Simulation summary

Calculations on H2 adsorbed on amorphous MoO3 with 4.1 OH per nm² (a model of molybdenum's native oxide), carrying the product of O-H* + Mo(NMe2)4 → O-Mo(NMe2)3* + HNMe2 (1.46 nm² cell) with r2SCAN+rVV10 (remark: includes a rearrangement of the surface; its electronic state is in doubt; one patch of a glass that a learned potential made; the precursor's own reaction is doubtful) yield a shortest distance from the molecule's H to the surface's Mo of 2.20 Å and a net Bader charge of the adsorbed molecule of 0.03 e.